Computed values

r2SCAN+rVV10 predicts that a shorted capacitor of wurtzite Al0.67Sc0.33N (0001) between Pt(111) electrodes (8 cation planes thick, ordered alloy with zigzag chains of the rarer cation, at +2% biaxial strain, fcc Pt strained to fit the film, abrupt single-domain model, planes counted from the interface that the polarization points away from) (remark: not checked against measurements) has an out-of-plane polar cation-anion offset in cation plane 7 of 0.44 Å and an out-of-plane polar cation-anion offset in cation plane 8 of 0.48 Å.
r2SCAN+rVV10 predicts that the Pt(001)/P4mm-BaTiO<sub>3</sub>(001)/Pt(001) junction in short circuit (17 cation planes thick, ending in TiO2, at -3% biaxial strain, fcc Pt strained to fit the film, abrupt single-domain model, planes counted from the interface that the polarization points away from) (remark: not checked against measurements) has an out-of-plane polar cation-anion offset in cation plane 7 of 0.22 Å, an out-of-plane polar cation-anion offset in cation plane 8 of 0.22 Å, an out-of-plane polar cation-anion offset in cation plane 9 of 0.22 Å, an out-of-plane polar cation-anion offset in cation plane 10 of 0.22 Å, an out-of-plane polar cation-anion offset in cation plane 11 of 0.22 Å and an out-of-plane polar cation-anion offset in cation plane 12 of 0.22 Å.
r2SCAN+rVV10 gives a shorted capacitor of wurtzite Al0.75Y0.25N (0001) between Nb-ended NbN(111) electrodes (8 cation planes thick, ordered alloy with zigzag chains of the rarer cation, rock-salt NbN strained to fit the film, abrupt single-domain model, planes counted from the interface that the polarization points away from) (remark: not checked against measurements; the electrode is strained by up to 7.4%; an electrode reconstructed) an out-of-plane polar cation-anion offset in cation plane 7 of 0.59 Å and an out-of-plane polar cation-anion offset in cation plane 8 of 0.56 Å.
r2SCAN+rVV10 gives a shorted capacitor of tetragonal (P4mm) BaTiO3 (001) between V(001) electrodes (17 cation planes thick, ending in BaO, bcc V strained to fit the film, abrupt single-domain model, polarity named as it started, planes counted from the interface that the polarization points away from) (remark: not checked against measurements; the electrode is strained by up to 5.9%; the film lost most of its polarization as it relaxed) an out-of-plane polar cation-anion offset in cation plane 7 of 0.09 Å, an out-of-plane polar cation-anion offset in cation plane 8 of 0.07 Å, an out-of-plane polar cation-anion offset in cation plane 9 of 0.03 Å, an out-of-plane polar cation-anion offset in cation plane 10 of -0.01 Å, an out-of-plane polar cation-anion offset in cation plane 11 of -0.05 Å and an out-of-plane polar cation-anion offset in cation plane 12 of -0.10 Å.